Task: estimate the PW91 result for tetragonal Al4AsBiSb2 in I-42m, no. 121 (remark: doubtful: it includes the strain energy of another functional's geometry).
Answer: enthalpy of mixing ΔH_mix from the P-4m2 end members Al4Sb3Bi and Al4As3Bi 10.01 meV per atom